First-principles data

- Si(100)-(2×1), with one H on each dimer atom, reaction Si-H* + SiH2(NEt2)2 → Si-NEt2* + SiH3(NEt2) (ligand's swap with surface hydrogen), 1.18 nm² cell: r²SCAN+rVV10 (remark: crowded by its periodic images; so low a frequency is only rough) lower bound on the transition state's imaginary frequency 185 cm-1